MS-PBEl run on Hf2ZrTiN2 (space group Amm2), (010) surface, 15.0 Å film finished: work function = 3.46 eV
HSEsol+SOC run on HfZrMoZn (space group F-43m), (110) surface, 9.3 Å film finished: work function = 4.25 eV
GGA-PBEsol run on CoPtCu(110) surface (space group #99), 5.7 Å film finished: work function = 5.23 eV
HSE run on TiF, 2D sheet finished: work function = 3.82 eV
LDA run on Mo2CoNiSi2(11-20) surface (space group #160), 3.9 Å film finished: work function = 4.96 eV
GGA-PBEsol run on BaCa6(10-10) surface (space group #148), 9.5 Å film finished: work function = 2.71 eV
r²SCAN+SOC run on CaCu2As2(100) surface (space group #129), 4.1 Å film finished: work function = 4.18 eV
LDA run on WIr2In(110) surface (space group #123), 16.1 Å film finished: work function = 4.62 eV
HSE run on Zr3Se, film, in (110) orientation,, about 8 Å thick, with Hf for the outermost Zr finished: work function = 3.30 eV
HSE06+D3(BJ) run on NbS2 (space group #187), 2D sheet, 1 layer finished: work function = 6.31 eV
GGA-PBEsol run on CoGa2Al6(010) surface (space group #71), 11.9 Å film finished: work function = 4.21 eV
GGA-PBEsol run on LiVTiSe4(010) surface (space group #8), 5.2 Å film finished: work function = 5.22 eV
HSE03 run on TaAl(100) surface (space group #141), 9.8 Å film finished: work function = 4.53 eV
r²SCAN run on YPo(001) surface (space group #225), 9.4 Å film (remark: doubtful) finished: work function = 2.80 eV
r²SCAN+D3(BJ)-ATM run on VSnO4 (space group I41md), (110) surface, 13.9 Å film finished: work function = 5.61 eV
GGA-PBEsol run on ZrMoO4 (space group I41/amd), (110) surface, 7.0 Å film (remark: doubtful) finished: work function = 3.53 eV
r²SCAN+rVV10 run on Sn2Te2Se (space group #166), 2D sheet, 2 layers finished: work function = 4.87 eV
GGA-PBEsol run on CaPtSi (space group Pnma), (010) surface, 8.7 Å film finished: work function = 3.52 eV
AM05 run on Rh2Pt3 (space group I4/mmm), (101) surface, 8.1 Å film finished: work function = 4.79 eV
r²SCAN run on CoPt8(100) surface (space group #139), 8.2 Å film finished: work function = 5.15 eV
BEEF-vdW run on HfAu4Ga, (100) film, about 7 Å thick ({110} on the underlying tetragonal axes) finished: work function = 4.89 eV
r²SCAN+SOC run on Hf2AlB6(10-10) surface (space group #191), 18.5 Å film finished: work function = 4.34 eV
r²SCAN run on Ta3Ru2Al(110) surface (space group #123), 4.2 Å film finished: work function = 4.34 eV
AM05 run on BaCa2Mg2In2(11-20) surface (space group #166), 7.6 Å film finished: work function = 2.36 eV
LDA run on MnNi5(010) surface (space group #65), 20.9 Å film finished: work function = 4.87 eV
GGA-PBEsol run on HfTe, (11-20) film, about 7 Å thick, with S for the outermost Te finished: work function = 3.50 eV
HSEsol+SOC run on TaNbMo2(110) surface (space group #123), 9.0 Å film finished: work function = 4.72 eV
HSE run on Zr6C2N (space group P42/mnm), (100) surface, 10.8 Å film finished: work function = 2.83 eV
rev-vdW-DF2 run on YZr2Ga, film, in (110) orientation,, about 8 Å thick (on the ordered crystal's own axes), with Ta for the outermost Zr finished: work function = 3.64 eV
HSE run on SrFeCoSi2(100) surface (space group #119), 7.9 Å film (remark: doubtful) finished: work function = 3.76 eV
GGA-PBEsol run on Ti2RuCoSi2 (space group Pmn21), (100) surface, 3.8 Å film finished: work function = 4.14 eV
GGA-PBEsol run on Ti3Nb2C4(001) surface (space group #12), 6.5 Å film finished: work function = 3.50 eV